Computed values

crystal; system; theory; remark; result
wurtzite AlN with 8.33% Ca and 8.33% Zr on the cation sublattice; (0001) film at +1% biaxial strain, one quasi-random Al40Ca4Zr4N48 cell; r2SCAN+rVV10; -; "ECN(Al) 3.9; mean Al bond length 1.910 Å; ECN(Ca) 4.0; mean Ca bond length 2.264 Å; ECN(Zr) 4.1; mean Zr bond length 2.078 Å"
Si(OSiH3)3-GeH3 + HF2⁻(aq) (Si–Ge cleavage, cluster model of SiGe under native oxide); 3 further explicit waters, etchant at 1 mol/L, associative path; r2SCAN-D4/SMD//B3LYP-D4; "this method missed its lab check; B3LYP-D4 and ωB97M-V disagree, so the saddle may be misplaced; ωB97M-V's barriers for Ge and SiGe are far above those from measured etch rates"; "Δ‡G at 25 °C (greatest increase from the reactants or any preceding local minimum) 55.5 kJ mol⁻¹; log10 of the Eyring rate constant per bond (s⁻¹) at 25 °C and 1 M etchant 3.1"